Simulation summary

With hybrid DFT (HSE06), we obtain for Ba on Hf's site next to Lu on Hf's site in monoclinic HfO2 (P21/c) a complex binding energy for Ba<sub>Hf</sub><sup>-2</sup> + Lu<sub>Hf</sub><sup>-1</sup> -> (Ba<sub>Hf</sub>-Lu<sub>Hf</sub>)<sup>-3</sup> (energy released on pairing) of -0.32 eV.